Calculated properties

According to r²SCAN+U, La2CoHfO6 (#12) has a shear modulus μ of 61 GPa and a Young modulus of 161 GPa.